We ran r2SCAN meta-GGA on the V_N–H_i pair in beta-Si3N4 (N site with 3 Si ligands, mean bond length 1.73 Å, net spin moment 0 μB when the charge is +2 and 1 μB when it is +1) (remark: one charge is never the lowest (negative U)) and found that its generalized coordinate change ΔQ, charge states +2/+1 is 3.45 amu^½ Å and its peak atomic displacement for the +2/+1 charge-state pair is 0.55 Å.
When the ligand transfer F* + B(CH3)3 → CH3* + BF(CH3)2, which hands CH3 to a top Al atom (originally bonded to 4 F and 2 O) on amorphous AlOF (1.39 nm² cell) is calculated with rev-vdW-DF2//r²SCAN+rVV10 (remark: r2SCAN+rVV10 missed its lab check on barriers; one site of one small amorphous model; the starting site has a lower form), the activation energy E_a, referenced to the adsorbed state is 1.45 eV, the relative energy of the transition state, with the separated reactants as zero is 1.15 eV and the backward barrier from the adsorbed product state is 0.15 eV.
When the reaction SbH3(g) → SbH2* + H* (dissociative adsorption) at two top atoms that face each other across a trough (bare Si and bare Si) on otherwise H-passivated Si(110) surface (surface supercell of 1.25 nm²) is calculated with r²SCAN+rVV10 (remark: not checked against measurements), the E_rxn (product vs. separated reactants) is -2.70 eV.
When the band of the Hf-O stretch of O bonded to Hf and two Zr (mixed with the skeletal bend at Zr bonded to seven O; one mode per cell) at the reacting site before the step HfCl3* → HfCl2* + Cl* (earlier: HfCl4 dissociates at its bond to Cl) on bare monoclinic ZrO2(-111) (1.3 nm² cell) is calculated with DFT (PBEsol) (remark: not checked against measurements; rough, from few k-points), the infrared band strength per cell, summed over the two in-plane axes is 370 km/mol.
When Nb diffusion by exchange with a vacancy in cubic RuSi [Pm-3m] (substitutional on the Si site, paired with a Si vacancy, chemical potentials limited by the elemental phases or spontaneous vacancy formation, competing compounds neglected) is calculated with r2SCAN meta-GGA (remark: this method missed its lab check; may not be converged with the cell's size; diffusion in real samples may be far faster), the diffusion activation energy at the equilibrium vacancy concentration under Ru-rich conditions is 3.91 eV and the diffusion activation energy at the equilibrium vacancy concentration under Si-rich conditions is 4.18 eV.
When a C atom (in C9H17N2Zr; bonded to 3 H and N; one of 4 alike) of the adsorbed product of the step O-H* + ZrCp(NMe2)3 → O-Zr(C5H5)(NMe2)2* + HNMe2 on hydroxylated monoclinic HfO2(-111) surface (2.3 terminal OH/nm², 2.3 bridging OH/nm²) (θ = 0.76 nm⁻²) is calculated with PBEsol ΔSCF on r²SCAN+rVV10 geometries (remark: its lab check passed, but had no case like this; the product may have lower forms), the C 1s BE (vs. E_vac of the adsorbate-free surface, one-point calibration to experiment) is 290.18 eV.
We ran HSE06 on r²SCAN geometries on S substituting for As at the Al core of a 30° Shockley partial in cubic AlAs [F-43m] (Burgers vector 1/6⟨112⟩, line along ⟨110⟩, glide plane (111), core structure: glide set, with its core atoms paired along the line, one defect per 16.1 Å of line) (remark: the same calculation in r2SCAN missed its lab check in Si; includes the potential of a charged line, which depends on the cell) and found that its defect–dislocation binding energy for q = +1, positive for attraction is 0.54 eV.
When SiH3CH3(ads) → SiH2CH3(ads) + H(ads) on CoSi2(111) (Si termination, Cl precoverage 9.9 nm⁻²) (A = 1.12 nm²) is calculated with r²SCAN+rVV10//rev-vdW-DF2 (remark: the same calculation in rev-vdW-DF2 missed its lab check on clean surfaces' barriers; the surface itself rearranges; the layer has a lower arrangement that the search missed; the layer rearranges into a higher form than its reference, and a lower one may exist; may include a further rebuilding of the surface), the E_TS − E_IS, with the adsorbed reactant as initial state is 2.33 eV.
When a-In-Ga-Zn-O (In:Ga:Zn = 2:1:3) containing an H_i defect (model 5 (162 atoms/cell)) is calculated with HISS + transition-state theory with r²SCAN prefactors (remark: a learned potential made the glass; the activation energy is too high, to judge by measurements), the log10 of the Arrhenius prefactor of the diffusivity in cm²/s for charge +1 between 100 and 400 °C is -0.8.
When polar orthorhombic (Pca21) ZrO2 with Y on 3.12% of the cation sites and Cl on 1.56% of the anion sites (stress-free, one quasi-random Zr31YO63Cl cell, uniform polarization reversal through the tetragonal structure) is calculated with DFT (PBEsol) (remark: the same calculation in r2SCAN+rVV10 missed its lab check; real films switch at far lower fields), the intrinsic coercive field for forward switching, from the steepest slope of the energy path is 11.6 MV/cm and the homogeneous-switching coercive field from the path's steepest slope, backward is 11.0 MV/cm.
When a surface Ir atom (bonded to 9 Ir, and to Mo of the adsorbate; 0.1 Å above the adsorbate-free surface's top heavy atom) beside the adsorbed product of the step MoO2Cl2 → MoOCl2* + O* on uncovered (111) face of iridium (θ = 0.98 nm⁻²) is calculated with r²SCAN ΔSCF on r²SCAN+rVV10 geometries (remark: its lab check passed, but had no case like this; the product may have lower forms), the Ir 4f7/2 core-level binding energy (CLBE, Fermi-level reference, aligned to one measured peak) is 60.81 eV, the Ir 4f7/2 binding energy shift relative to the substrate peak is 0.00 eV, the Ir 4f7/2 BE shift from the substrate line (initial-state part only) is -0.16 eV and the final-state term of ΔE_B(Ir 4f7/2) relative to the substrate peak is 0.16 eV.
We ran r2SCAN meta-GGA on substitutional K at the Σ7 (321)[-111] symmetric tilt grain boundary in fcc Au (boundary decorated with one K atom per 0.32 nm², elongated along its normal at 0 K with the cross-section held fixed, bicrystal cell of 44 sites, smallest width 5.1 Å, interboundary distance 12 Å, strain computed from the undecorated bicrystal's length) (remark: not fully relaxed) and found that its largest inscribed sphere radius at 24% strain, with atoms treated as points is 3.2 Å and its largest lateral relative displacement of neighbouring atom pairs at 24% strain is 3.6 Å.